First-principles data

With r2SCAN on HSE06 geometries, we obtain for the S_Ge-v_Ge complex in diamond-cubic Ge (space group Fd-3m) (at the measured lattice, charge +1, spin 1/2, about Cs symmetry, nucleus: Ge with 3 Ge at 2.47 to 2.54 Å, 3.52 Å from the atom with the most spin, mean of 2 alike) (remark: probably depends on the cell's size; sensitive to the k-mesh; the isotropic part lacks core polarization) an isotropic hyperfine coupling A_iso of the ⁷³Ge nucleus of -36.3 MHz and a b(⁷³Ge) (hyperfine tensor with A∥ = a + 2b) of -1.93 MHz.